Calculated properties

r2SCAN+rVV10 predicts that MnK₂S₂ (Ibam) has an incompressibility of 30 GPa. r2SCAN meta-GGA predicts that FeCr₈ (I4/mmm) has an incompressibility of 117 GPa. r2SCAN meta-GGA gives In₄Mg₄Sr₅ (I4/m) an incompressibility of 30 GPa. r2SCAN+U predicts that ScNiF₅ (C2/c) has an incompressibility of 109 GPa. r2SCAN meta-GGA predicts that GaRh₄Mg₂Ge (P4/mmm) has an incompressibility of 179 GPa. r2SCAN meta-GGA predicts that Al₂Fe₃B₂ (Cmmm) has an incompressibility of 174 GPa. r2SCAN meta-GGA gives Mn₄Nb₅P₄ (I4/m) an incompressibility of 186 GPa. r2SCAN meta-GGA predicts that Ni₃Mg₂As (R3̄m) has an incompressibility of 132 GPa. r2SCAN+rVV10 gives AuLa₄AsSe₂ (P2/m) an incompressibility of 70 GPa. r2SCAN meta-GGA predicts that YOsB4 (Pbam) has an incompressibility of 244 GPa. r2SCAN meta-GGA predicts that Mo4SiB (P4/mcc) has an incompressibility of 277 GPa. r2SCAN meta-GGA gives LaBa₃O₄ (C2/m) an incompressibility of 84 GPa.